Calculated properties

compound; space group; case; theory; remark; result; observed
strontium hafnium oxide (SrHfO3); Cmcm, no. 63; In at the Sr position (4-fold site), 1-in-8 replacement; r²SCAN+D3(BJ); -; "net spin magnetic moment per cell 1 μB; largest atomic spin magnetic moment 0.264 μB"; -
GeS2; P21/c; -; r²SCAN; doubtful: it includes the strain energy of another functional's geometry; enthalpy of formation -0.42 eV atom⁻¹; GeS2 (phase not stated): formation enthalpy = -125.4 kJ/mol (298 K)
ZrRuPdGa; I-4m2, no. 119; (100) facet, 6.3 Å thick film; HSE06; -; calculated band gap 0.00 eV; -
dicalcium stannate (Ca2SnO4); Pbam, no. 55; Zn at the Sn position, 1-in-4 replacement; AM05; doubtful: the moment doesn't fit the electron count, so bands are partly filled on this k-mesh; "net spin magnetic moment per cell 1.751 μB; largest atomic spin magnetic moment 0.258 μB"; -